DFT results

| Compound | Symmetry | System | Method | Computed smallest direct gap [eV] |
|---|---|---|---|---|
| Cd4S3Se | Amm2 | - | DFT-HSE06 | 1.794 |
| GaInCu2O4 | C2/m | uniaxial [001] strain of +2% | LAK | 1.215 |